Simulation summary

Calculations on Li4Ni3Ti5O16 (Cm) with r2SCAN+U (remark: the magnetic order is undecided) yield a net magnetic moment μ of 0.14 μ_B/atom. With r²SCAN, we obtain for HfO2 (P-3m1, no. 164) a net magnetic moment μ of 0.00 μ_B/atom. Calculations on LaSiH (Cmcm) with HSE06 yield a net magnetic moment μ of 0.00 μ_B/atom. Calculations on CuAsTe (Pnma) with r2SCAN+rVV10 yield a net magnetic moment μ of 0.00 μ_B/atom. Calculations on SmBi2TiNbO9 (P2_1, no. 4) with HSEsol (remark: 4f moments left out) yield a net magnetic moment μ of 0.00 μ_B/atom. Calculations on fluorite CdF2 with r2SCAN+rVV10 yield a net magnetic moment μ of 0.00 μ_B/atom. Calculations on Mg2GaSbN4 (Pmn2_1, no. 31) with HSE06 yield a net magnetic moment μ of 0.00 μ_B/atom. Calculations on Y2TiN3 (P-3m1, no. 164) with r²SCAN yield a net magnetic moment μ of 0.00 μ_B/atom.